Computed values

| Compound | Symmetry | Case | Functional | Remark | Result |
|---|---|---|---|---|---|
| Si | Fd-3m | cleavage through a sheet of interstitial N in the (111) plane, 1.95 N per nm² or 1 per 4 primitive cells of the plane, neutral cell, cut between atomic planes 2.36 Å apart | r²SCAN | not checked against measurements | change in rigid work of separation per N atom relative to the pure crystal -0.19 eV; critical cleavage stress σ_c for rigid separation 24.4 GPa; relative change in cohesive strength (peak traction) vs. the pure crystal 9.8 % |
| Rh | Fm-3m, cubic | cleavage fracture along a (111) sheet of N_i defects, 4.0 N atoms/nm² (1 per 4 primitive surface cells), charge-neutral supercell, cleaved between atomic layers 2.19 Å apart | RPBE on rescaled r2SCAN geometries | not checked against measurements; may be of another magnetic state | change in rigid work of separation per N atom relative to the pure crystal -1.76 eV; rigid-block cohesive strength estimated at the separation of maximum traction in r2SCAN 24.8 GPa; relative change in cohesive strength vs. the pure crystal (estimated at the r2SCAN peak-stress separation) -16.6 % |